Simulation summary

reaction SiH* → H* + Si* on Si-terminated Mo3Si(110) precovered with 5.9 O per nm², 1.35 nm² cell by r2SCAN+rVV10//rev-vdW-DF2 (remark: the same calculation in rev-vdW-DF2 missed its lab check on clean surfaces' barriers; the layer rearranges into a higher form than its reference, and a lower one may exist) => activation barrier from the adsorbed reactant 0.75 eV, reverse activation barrier from the separately adsorbed products 0.57 eV, energy of the transition state less that on the clean surface, both relative to the gas 0.41 eV
Hf(HCl)NCl* fragmentation step giving HfNCl* + HCl* on a HfN(100) slab with an Hf/N mixed termination by RPBE//rev-vdW-DF2 (remark: freeing the products takes more than this barrier; a reactant or product has no intact minimum) => activation barrier from the adsorbed reactant 0.17 eV
reaction Ti(N(CH3)2)3(Cp)* → Ti(N(CH3)2)3* + (Cp)* on Si-terminated C54-TiSi2(111) precovered with 4.4 I per nm², 1.82 nm² cell by RPBE//rev-vdW-DF2 (remark: the layer rearranges into a higher form than its reference, and a lower one may exist; only an estimate, as no saddle converged; the reactant is unbound in this method, so this means little) => activation barrier from the adsorbed reactant 2.83 eV
the reaction Al(CH3O)I2* → Al(CH3O)I* + I* on Al-terminated D023-ZrAl3(110) by optB88-vdW//rev-vdW-DF2 (remark: the same calculation in rev-vdW-DF2 missed its lab check) => activation barrier from the adsorbed reactant 0.05 eV, energy of the transition state relative to the gas-phase reactant -3.00 eV
surface reaction SiCl₄(ads) → SiCl₃(ads) + Cl(ads) on Co/Si-terminated CoSi(100) initially covered with PF₃ at 3.4 per nm², 1.17 nm² cell by rev-vdW-DF2 (remark: this method missed its lab check on clean surfaces' barriers; DFT didn't follow the whole path) => activation barrier from the adsorbed reactant 0.45 eV, energy of the transition state less that on the clean surface, both relative to the gas -0.11 eV
HCOOH* → HCO* + OH* on CO-precovered Ir(111) (3.9 CO/nm²), 1.03 nm² cell by RPBE//rev-vdW-DF2 (remark: the reactant is unbound in this method, so this means little) => activation barrier from the adsorbed reactant 0.79 eV
reaction Ni(tmeda)Cl2* → NiCl2* + tmeda* on Al/Ni-terminated NiAl(110) precovered with 11.0 H per nm², 1.64 nm² cell, tmeda: tetramethylethylenediamine by rev-vdW-DF2 (remark: this method missed its lab check on clean surfaces' barriers; only an estimate, as no saddle converged) => activation barrier from the adsorbed reactant 0.65 eV
Rh(hfac)(CO)₂* → Rh(hfac)(CO)* + CO* on Rh(211) at 5.6 Al per nm² precoverage, 1.78 nm² cell, hfac: hexafluoroacetylacetonate by RPBE//rev-vdW-DF2 (remark: it may split as it lands) => activation barrier from the adsorbed reactant 0.27 eV
reaction MoO2(acac)2* → MoO2(acac)* + acac* on Mo(321) precovered with 5.4 Al per nm², 1.67 nm² cell, acac: acetylacetonate by r2SCAN+rVV10//rev-vdW-DF2 (remark: the same calculation in rev-vdW-DF2 missed its lab check on clean surfaces' barriers; the barrier may be too high, as the path starts above the reactants' lowest state) => activation barrier from the adsorbed reactant 1.31 eV, energy of the transition state relative to the gas-phase reactant -5.50 eV
SiH₃CH₂CHCH₂* dissociation to CH₂CHCH₂* and SiH₃* on the mixed Ni/Si termination of NiSi(010) (b < a < c setting) by rev-vdW-DF2 (remark: this method missed its lab check; a much lower path may exist) => activation barrier from the adsorbed reactant 1.54 eV, energy of the transition state relative to the gas-phase reactant -1.14 eV
reaction Ru(PhEt)(chd)* → Ru(cyclo[C(CHCH3)CHCHCHCHCH])(chd)* + H* on Ru(0001) precovered with 7.5 CO per nm², 1.59 nm² cell, PhEt: ethylbenzene, chd: 1,3-cyclohexadiene by optB88-vdW//rev-vdW-DF2 (remark: the same calculation in rev-vdW-DF2 missed its lab check on clean surfaces' barriers; the barrier may be too high, as the path starts above the reactants' lowest state) => activation barrier from the adsorbed reactant 0.71 eV, energy of the transition state less that on the clean surface, both relative to the gas 0.38 eV
reaction Al(CH3CH(CH2)CH3)3* → Al(CH3CH(CH2)CH3)2* + CH3CH(CH2)CH3* on Al-terminated RuAl(100) precovered with 1.9 (EtCp) per nm², 1.61 nm² cell by RPBE//rev-vdW-DF2 (remark: the layer rearranges into a lower form than its reference; counts from the reactant's rearranged layer; the top may be too high, as its layer is in a higher form than the reactant's; the search may have missed a lower arrangement of the layer; the reactant is unbound in this method, so this means little) => activation barrier from the adsorbed reactant 1.62 eV
SiH₃Cl(ads) → SiH₂Cl(ads) + H(ads) on Si-terminated tetragonal MoSi₂(112), PF₃-precovered at 4.0 nm⁻², 1.24 nm² cell by optB88-vdW//rev-vdW-DF2 (remark: the same calculation in rev-vdW-DF2 missed its lab check on clean surfaces' barriers; an adsorbed state may be short-lived; the layer has a lower arrangement that the search missed; the search may have missed a lower arrangement of the layer) => activation barrier from the adsorbed reactant 0.51 eV
reaction AlH(dmap)* → Al(dmap)* + H* on Al/Cu-terminated η2-CuAl(001) (axes b < c < a), dmap: 1-dimethylamino-2-propoxide by r2SCAN+rVV10//rev-vdW-DF2 (remark: the same calculation in rev-vdW-DF2 missed its lab check) => activation barrier from the adsorbed reactant 0.70 eV
the reaction Nb(CH3)3Cl2* → Nb(CH3)2Cl2* + CH3* on Si-terminated NbSi2(10-12) precovered with 5.2 I per nm², 1.53 nm² cell by r2SCAN+rVV10//rev-vdW-DF2 (remark: the same calculation in rev-vdW-DF2 missed its lab check on clean surfaces' barriers; the layer rearranges into a higher form than its reference, and a lower one may exist) => activation barrier from the adsorbed reactant 2.43 eV, energy of the transition state relative to the gas-phase reactant 1.74 eV
*H₂O₂ → *OOH + *H over Pt(111) by optB88-vdW//rev-vdW-DF2 (remark: the same calculation in rev-vdW-DF2 missed its lab check) => activation barrier from the adsorbed reactant 0.58 eV, energy of the transition state relative to the gas-phase reactant 0.06 eV